First-principles data

formula, symmetry, system, theory, remark, result, lab value
cubic Al3Zr, -, under 6 GPa, EAM (force field), -, lowest optical-branch frequency at the BZ center (negative for an imaginary mode) 129.4 cm⁻¹, -
ZrCs2I6, Fm-3m, -, DFT-r2SCAN, -, lowest optical-branch frequency at the BZ center (negative for an imaginary mode) 14.58 cm⁻¹, -
CoZr2Si2, C2/m, uniaxial strain ∥ [010]: -0.8%, DFT-PBEsol, -, lowest optical-branch frequency at the BZ center (negative for an imaginary mode) 122.6 cm⁻¹, -
Mg2Cd3SeTe4, R3m, -, PET-MAD-S 1.6 (machine-learned potential), -, lowest optical-branch frequency at the BZ center (negative for an imaginary mode) 20.77 cm⁻¹, -
In6PAs5, P3m1, -, DFT-PBEsol, -, lowest optical-branch frequency at the BZ center (negative for an imaginary mode) 27.63 cm⁻¹; mean κ_lat (T = 300 K) 18.96 W/m·K; lattice thermal conductivity κ⊥ (normal to c) at 300 K 19.88 W/m·K; lattice thermal conductivity (κxx + κyy + κzz)/3 at 300 K with one isotope per element 18.99 W/m·K, -
double perovskite NbScBa2O6, -, -, DFT-PBEsol, -, lowest optical-branch frequency at the BZ center (negative for an imaginary mode) 81.76 cm⁻¹; one-third of the trace of the high-frequency dielectric tensor 5.245; long-wavelength index of refraction (isotropic average) 2.290; birefringence n∥ − n⊥ relative to the optic axis 0.000, -
TiAuAl, Immm, -, MACE-MPA-0 (machine-learned potential), -, lowest optical-branch frequency at the BZ center (negative for an imaginary mode) 65.21 cm⁻¹, -
TaB, Cmcm, -0.75% uniaxial strain along [001], DFT-PBEsol, -, lowest optical-branch frequency at the BZ center (negative for an imaginary mode) 170.9 cm⁻¹, -
AlB7N8, P3m1, under biaxial strain of +0.5% in the (0001) plane, DFT-PBEsol, -, lowest optical-branch frequency at the BZ center (negative for an imaginary mode) 128.2 cm⁻¹; mean κ_lat (T = 300 K) 247.7 W/m·K; lattice thermal conductivity κ⊥ (normal to c) at 300 K 318.1 W/m·K; c-axis lattice thermal conductivity at 300 K 106.9 W/m·K; lattice thermal conductivity (κxx + κyy + κzz)/3 at 300 K with one isotope per element 326.9 W/m·K, -
Pd5Pt3, R-3m, -, DFT-PBEsol, -, lowest optical-branch frequency at the BZ center (negative for an imaginary mode) 99.60 cm⁻¹; phonon-limited in-plane resistivity ρab at 300 K 9.405 μΩ cm; c-axis ρe-ph at 300 K 9.636 μΩ cm; electron-phonon coupling constant λ 0.360; electron mean free path at 300 K 6.362 nm, -
TaHfInC, P-3m1, -, MACE-MPA-0 (machine-learned potential), -, lowest optical-branch frequency at the BZ center (negative for an imaginary mode) 46.77 cm⁻¹, -
In3Sc6CdMg2, C2/m, under biaxial strain of +2.4% in the (100) plane, DFT-HSE06, -, lowest optical-branch frequency at the BZ center (negative for an imaginary mode) 55.57 cm⁻¹, -
Sn3CdSe4, P4/mmm, shear strain of +4.5% between the [100] and [001] directions, DFT-r2SCAN, -, lowest optical-branch frequency at the BZ center (negative for an imaginary mode) -48.36 cm⁻¹, -
rhombohedral NbKO3, -, uniaxial strain ∥ [1-100]: +1.5%, DFT-PBEsol, -, lowest optical-branch frequency at the BZ center (negative for an imaginary mode) 145.4 cm⁻¹; mean κ_lat (T = 300 K) 7.694 W/m·K; lattice thermal conductivity κ⊥ (normal to c) at 300 K 7.825 W/m·K; c-axis lattice thermal conductivity at 300 K 7.431 W/m·K; lattice thermal conductivity (κxx + κyy + κzz)/3 at 300 K with one isotope per element 7.734 W/m·K, "unstrained NbKO3 (orthorhombic, Amm2): thermal conductivity = 4 W/(m K)"
Hg2Au2YMg, P-3m1, -, DFT-HSE06, -, lowest optical-branch frequency at the BZ center (negative for an imaginary mode) 35.14 cm⁻¹, -
CuZr2Hf, P4/mmm, -, DFT-r2SCAN, -, lowest optical-branch frequency at the BZ center (negative for an imaginary mode) 96.49 cm⁻¹, -
ZrK2H6, P-62m, -, WC, -, lowest optical-branch frequency at the BZ center (negative for an imaginary mode) 79.53 cm⁻¹, -
Nb2FePtSn2, I-42d, "+3% biaxial strain in the (100) plane, other dimensions held", PET-OMat-S (machine-learned potential), -, lowest optical-branch frequency at the BZ center (negative for an imaginary mode) 78.73 cm⁻¹, -
Y4AsP2Se, P2/m, -, DFT-HSE06, -, lowest optical-branch frequency at the BZ center (negative for an imaginary mode) 103.3 cm⁻¹, -
NiIrZrSi2, I-4m2, same cell size and shape as ZrCoNiSi2, HISS, -, lowest optical-branch frequency at the BZ center (negative for an imaginary mode) 156.1 cm⁻¹, -
Al5Sb3O3, Pmm2, -, DFT-PBEsol, -, lowest optical-branch frequency at the BZ center (negative for an imaginary mode) 45.43 cm⁻¹, -
TlSrRbCl6, P312, -, MACE-MPA-0 (machine-learned potential), -, lowest optical-branch frequency at the BZ center (negative for an imaginary mode) -25.04 cm⁻¹, -
AlFe, Imma, under biaxial strain of +3% in the (001) plane, DFT-HSE06, doubtful: it relaxed to a cell whose proportions differ from the given one's by over 8%, lowest optical-branch frequency at the BZ center (negative for an imaginary mode) 75.64 cm⁻¹, -
Nb5TaS6, P-31m, -, DFT-r2SCAN, -, lowest optical-branch frequency at the BZ center (negative for an imaginary mode) 89.78 cm⁻¹, -